Computed values

| compound | system | method | remark | length of the new Al-O bond in the product [Å] |
|---|---|---|---|---|
| amorphous SiO2 surface with an OH density of 4.1 nm⁻² | reaction O-H* + AlEt3 → O-AlEt2* + C2H6 (AlEt3 = triethylaluminium), 1.45 nm² supercell | r2SCAN+rVV10 | one patch of a glass that a learned potential made; the slab has a lower form | 1.84 |